r2SCAN meta-GGA predicts that the 99Ru Mössbauer spectrum of monoclinic Na₂RuO₃ in C2/c, No. 15 has an average isomer shift relative to Ru metal of -0.30 mm/s.
r2SCAN meta-GGA predicts that the 99Ru Mössbauer spectrum of tetragonal Nb₅Ru₁₀ZnB₄ in P4/m, No. 83 has an average isomer shift relative to Ru metal of -0.15 mm/s.
r2SCAN meta-GGA predicts that the 99Ru Mössbauer spectrum of Ca2LaRuO6 in P-1 has an average isomer shift relative to Ru metal of 0.07 mm/s.
r2SCAN meta-GGA predicts that the 99Ru Mössbauer spectrum of tetragonal Hf₄NbRu₅ in P4/mmm, No. 123 has an average isomer shift relative to Ru metal of -0.08 mm/s.
r2SCAN meta-GGA gives the 99Ru Mössbauer spectrum of orthorhombic Ru₆ZnSi₅ in Immm, No. 71 an average isomer shift relative to Ru metal of -0.46 mm/s.
r2SCAN meta-GGA predicts that the 99Ru Mössbauer spectrum of tetragonal Ru₄ZnAl₅ in P4/mmm, No. 123 has an average isomer shift relative to Ru metal of -0.42 mm/s.
r2SCAN meta-GGA gives the 99Ru Mössbauer spectrum of NiRu3As8 in P2/m an average isomer shift relative to Ru metal of -0.42 mm/s.
r2SCAN meta-GGA predicts that the 99Ru Mössbauer spectrum of tetragonal Zr₅Ru₄Rh in P4/mmm, No. 123 has an average isomer shift relative to Ru metal of -0.05 mm/s.
r2SCAN meta-GGA predicts that the 99Ru Mössbauer spectrum of Sc5HfRu6 in Immm has an average isomer shift relative to Ru metal of -0.11 mm/s.
r2SCAN meta-GGA gives the 99Ru Mössbauer spectrum of tetragonal Nb₅FeRu₁₀B₄ in P4/m, No. 83 an average isomer shift relative to Ru metal of -0.12 mm/s.
r2SCAN meta-GGA predicts that the 99Ru Mössbauer spectrum of tetragonal ordered Hf₀.₅Ti₂.₅Ru₂ in P4/mmm, No. 123 has an average isomer shift relative to Ru metal of 0.03 mm/s.
r2SCAN meta-GGA gives the 99Ru Mössbauer spectrum of orthorhombic ScV₅Ru₆ in Cmmm, No. 65 an average isomer shift relative to Ru metal of 0.04 mm/s.
r2SCAN meta-GGA gives the 99Ru Mössbauer spectrum of monoclinic CrRu₂ in Cm, No. 8 an average isomer shift relative to Ru metal of 0.08 mm/s.
r2SCAN meta-GGA gives the 99Ru Mössbauer spectrum of tetragonal Nb₅CrRu₁₀B₄ in P4/m, No. 83 an average isomer shift relative to Ru metal of -0.10 mm/s.
r2SCAN meta-GGA predicts that the 99Ru Mössbauer spectrum of TlMgRuF6 in Cm has an average isomer shift relative to Ru metal of -0.76 mm/s.
r2SCAN meta-GGA gives the 99Ru Mössbauer spectrum of hexagonal YRuIn in P6̄2m, No. 189 an average isomer shift relative to Ru metal of -0.19 mm/s.